Calculated properties

* BaPdAg2Ga4 [R-3m], copper replacing palladium (Cu_Pd), 1-in-4 replacement: HSE06 density of states within about 0.4 eV of the Fermi level 0.340 states/eV per atom
* Sc10Bi5Sb3Te2 [Amm2]: PBEsol density of states within about 0.4 eV of the Fermi level 0.333 states/eV per atom, energy of mixing from Sc5Bi4Te and Sc5Sb4Te in the I4/mmm structure 1.678 meV/atom
* rock-salt InAs [Fm-3m], Re substituting for In, 1 in 16: mBEEF (remark: doubtful) density of states within about 0.4 eV of the Fermi level 0.435 states/eV per atom
* Zr3FeAl3Si2 [P31m], neutral iron on the zirconium site (Fe_Zr), supercell of 27 atoms: PBEsol density of states within about 0.4 eV of the Fermi level 0.593 states/eV per atom, spin polarisation near the Fermi level -15.71 %, net spin moment of the cell 3.058 μB, largest spin moment on one atom 2.599 μB
* Na3B20 [Cmmm], neutral B vacancy (site 2 of 6), 46-atom cell: r2SCAN density of states within about 0.4 eV of the Fermi level 0.065 states/eV per atom
* TaRuCo2 [I4/mmm], neutral tantalum vacancy (V_Ta), supercell of 32 atoms: PBEsol density of states within about 0.4 eV of the Fermi level 1.256 states/eV per atom
* Nb5WC2N4 [Imm2]: BEEF-vdW density of states within about 0.4 eV of the Fermi level 0.328 states/eV per atom
* B11 TiAu: LDA density of states within about 0.4 eV of the Fermi level 0.626 states/eV per atom
* La2Pt3NiGa4 [P-4m2], neutral gallium self-interstitial (Ga_i), supercell of 30 atoms: N12 density of states within about 0.4 eV of the Fermi level 0.617 states/eV per atom
* La2ScPd4Si3 [C222], gallium replacing silicon (Ga_Si) (5-fold site), 1-in-9 replacement: PBEsol density of states within about 0.4 eV of the Fermi level 0.649 states/eV per atom
* SrCuP [P-6m2], neutral phosphorus vacancy (V_P), supercell of 24 atoms: r²SCAN+SOC density of states within about 0.4 eV of the Fermi level 0.312 states/eV per atom
* Y4Ni2InSn4 [P-1], neutral indium self-interstitial (In_i), supercell of 33 atoms: SOGGA11 density of states within about 0.4 eV of the Fermi level 0.500 states/eV per atom
* La3Al2 [P4/mbm], zirconium replacing lanthanum (Zr_La) (6-fold site), 1-in-18 replacement: HSE06 density of states within about 0.4 eV of the Fermi level 0.901 states/eV per atom
* NbRuCu [I4mm]: mBEEF density of states within about 0.4 eV of the Fermi level 0.591 states/eV per atom
* Ta2NbMo2S10 [P1], antimony replacing sulfur (Sb_S) (site 5 of 10), 1-in-20 replacement: HSE06+D3(BJ) density of states within about 0.4 eV of the Fermi level 0.266 states/eV per atom
* ScPtZn [Cmcm], neutral zinc vacancy (V_Zn), supercell of 36 atoms: PBEsol density of states within about 0.4 eV of the Fermi level 0.507 states/eV per atom
* Ti2CF2, neutral titanium vacancy (V_Ti) in a sheet, supercell of 45 atoms: r2SCAN density of states within about 0.4 eV of the Fermi level 0.304 states/eV per atom
* Sc3Rh [Pnma]: vdW-DF2 density of states within about 0.4 eV of the Fermi level 1.098 states/eV per atom
* HfTaNb [P3m1], neutral Hf-on-Nb antisite, 27-atom cell: PBEsol density of states within about 0.4 eV of the Fermi level 1.269 states/eV per atom
* SrTaIr2Al [I-4m2], silicon replacing aluminum (Si_Al), 1-in-5 replacement: HSE06 density of states within about 0.4 eV of the Fermi level 0.546 states/eV per atom
* CaAgAl6 [P4/mmm], neutral Al-on-Ca antisite, 32-atom cell: PBEsol density of states within about 0.4 eV of the Fermi level 0.286 states/eV per atom
* TaVPt6 [P4/mmm], neutral Pt-on-Ta antisite, 32-atom cell: PBEsol density of states within about 0.4 eV of the Fermi level 0.824 states/eV per atom, spin polarisation near the Fermi level 47.63 %, net spin moment of the cell 4.39 μB, largest spin moment on one atom 1.585 μB
* PtPd6Au2 [C2/m]: r²SCAN+rVV10 density of states within about 0.4 eV of the Fermi level 1.365 states/eV per atom
* CaMg4Pd2 [P42/mnm], tin replacing magnesium (Sn_Mg), 1-in-16 replacement: optB88-vdW density of states within about 0.4 eV of the Fermi level 0.397 states/eV per atom
* Ca2Ni4ZnP3 [P-4m2], neutral C interstitial, 30-atom cell: EV93 density of states within about 0.4 eV of the Fermi level 0.468 states/eV per atom
* Zr5Ti2N7 [I4/mmm]: GAM density of states within about 0.4 eV of the Fermi level 0.412 states/eV per atom
* RuIrO4 [Cmmm], neutral ruthenium on the iridium site (Ru_Ir), supercell of 24 atoms: optB86b-vdW density of states within about 0.4 eV of the Fermi level 0.538 states/eV per atom
* TaTi3Si2Ge2 [Pmm2], niobium replacing tantalum (Nb_Ta), 1-in-4 replacement: rev-vdW-DF2 density of states within about 0.4 eV of the Fermi level 0.574 states/eV per atom
* CaZnSn [P63mc]: MS1 density of states within about 0.4 eV of the Fermi level 0.120 states/eV per atom
* Ir3InAl2 [P4/mmm], neutral iridium on the aluminum site (Ir_Al), supercell of 24 atoms: HISS density of states within about 0.4 eV of the Fermi level 0.239 states/eV per atom
* Mg3Y4Ir [P4/mmm], neutral Y-on-Ir antisite, 32-atom cell: HSE03 density of states within about 0.4 eV of the Fermi level 0.763 states/eV per atom
* CaPtZnAl2 [I4mm]: HSE06 density of states within about 0.4 eV of the Fermi level 0.403 states/eV per atom